Simulation summary

Calculations on C3H5F6FeN4O3P (P-1) with r2SCAN+rVV10 yield an electrons per atom (filled shells, Fe 3d) of 6.3, a band centre from the valence band top (filled shells, Fe 3d) of -1.36 eV, an electrons per atom (filled shells, C 2p) of 2.9, a band centre from the valence band top (filled shells, C 2p) of -4.08 eV, an electrons per atom (filled shells, P 3p) of 0.8 and a band centre from the valence band top (filled shells, P 3p) of -7.07 eV.
Calculations on silver(III) fluoride (P6_122) with DFT-r2SCAN yield an electrons per atom (filled shells, Ag 4d) of 8.9, a band centre from the valence band top (filled shells, Ag 4d) of -3.50 eV, an electrons per atom (filled shells, F 2p) of 5.5 and a band centre from the valence band top (filled shells, F 2p) of -2.83 eV.